First-principles data

Al-substituted rutile TiO₂ (16-f.u. supercell, 2 Al_Ti, 1 oxygen vacancy), most stable candidate in the search, -2% biaxially strained (101) layer with P1 symmetry, rutile prototype axes
functional: LDA
remark: not checked against measurements; the rutile cell can't hold a distortion that may lower it; for one orientation of the dopants; the cell is polar, so this may be a frozen ferroelectric's response; undoped rutile TiO2 comes out much too soft; includes local shifts around the defects
ionic polarization P_ion (nominal charges): 7.6 μC cm⁻²

the Rh adatom on fcc Rh(100), ideal cut
functional: RPBE
remark: not checked against measurements
formation energy E_f, bulk reference: 0.66 eV

amorphous InGaZnO4 of low density (5.24 g/cm³), O atom (bonded to 1 In and 2 Zn; 2.63 Å from the defect) at interstitial H (charge -1; as a hydroxyl; nearest metals In at 2.4 Å, In at 2.5 Å, Zn at 2.6 Å, Zn at 2.8 Å and Ga at 3.1 Å)
functional: r2SCAN
remark: such values missed their lab check; a learned potential made the glass; metals trap two of the electrons, and in HSE06 such forms are almost never as stable as charge +1; includes a lasting rearrangement of the glass
NQCC C_Q for ¹⁷O: 5.36 MHz
asymmetry ηQ of the quadrupole coupling tensor: 0.30

silicon carbide [F4̄3m], shifted (110) antiphase boundary, translated along the interface relative to the ideal geometry
functional: LDA on r2SCAN geometries
remark: not checked against measurements
planar fault energy: 1712 mJ/m²

gaseous FeH2⁻, anion of: iron dihydride
functional: ωB97M-V//ωB97X-D3(BJ)
spin degeneracy of the electronic ground state: 4

freestanding monolayer h-BN with SH at the N site
functional: r2SCAN+rVV10 with spin–orbit coupling
remark: the conduction band edge is a weakly bound state; such values missed their lab check
donor level (+/0) below Ec: 5.70 eV
acceptor level (0/-) below Ec: -0.17 eV

gas-phase dissociation AlMe2(OiPr) → AlMe2 + OiPr
functional: r2SCAN-D4//ωB97X-D3(BJ)
remark: not checked against measurements
bond dissociation energy at 0 K: 4.80 eV

TiO₂ (anatase, 8 f.u.) with 4 of the Ti sites occupied by Al and 2 of the O sites vacant, most stable arrangement identified, cell fully relaxed at 0 GPa
functional: PBEsol
remark: the same calculation in r2SCAN+rVV10 missed its lab check; the rutile cell is probably only metastable; the anatase cell is probably only metastable; the anatase cell is partly reconstructed; these methods wrongly put other TiO2 phases below rutile
energy relative to rutile: -226.4 meV per formula unit